Simulation summary

r2SCAN run on monoclinic GeCSi₆(010) (#8), 9.1 Å film finished: electron affinity χ = 5.02 eV
PBEsol run on rhombohedral RbO₃Cl(112̄0) (#160), 6.1 Å film finished: electron affinity χ = 1.37 eV